{"compound": "B2HgS2", "space_group": "#164", "method": "r2SCAN+rVV10", "density [g/cm^3]": 5.86, "formation energy ΔE_cp relative to the most competing phases [meV atom⁻¹]": 39, "cohesive energy E_c [eV/atom]": 4.25, "total density of states (TDOS) at E_F [per eV per atom]": 0.03}
{"compound": "CoGa2Ru", "space_group": "#225", "method": "r2SCAN meta-GGA", "shear modulus of elasticity [GPa]": 96, "Young's modulus [GPa]": 247}
{"compound": "Ba6Ni2O9Sr", "space_group": "#107", "method": "r2SCAN+U", "calculated electronic band gap [eV]": 1.60}
{"compound": "HfO8W2", "space_group": "#164", "method": "HSE06 hybrid DFT", "magnetic moment per atom [μ_B/atom]": 0.00}